Simulation summary

1. wurtzite Al<sub>0.67</sub>Sc<sub>0.33</sub>N(0001) film sandwiched between two Pt(111) electrodes under short-circuit boundary conditions, 8 cation planes thick, ordered alloy with zigzag chains of the rarer cation, at -2% biaxial strain, fcc Pt strained to fit the film, abrupt single-domain model, at the interface that the polarization points away from: r2SCAN+rVV10 (remark: not checked against measurements) areal density of contacts from the film's Al to the electrode's Pt 18.8 per nm², shortest length of contacts from the film's Al to the electrode's Pt 3.04 Å, mean length of contacts from the film's Al to the electrode's Pt 3.07 Å
2. wurtzite AlN(0001) film sandwiched between two Pt(110) electrodes under short-circuit boundary conditions, 8 cation planes thick, fcc Pt strained to fit the film, abrupt single-domain model, at the interface that the polarization points toward: r2SCAN+rVV10 (remark: not checked against measurements; an electrode reconstructed) areal density of contacts from the film's Al to the electrode's Pt 12.0 per nm², shortest length of contacts from the film's Al to the electrode's Pt 2.45 Å, mean length of contacts from the film's Al to the electrode's Pt 2.47 Å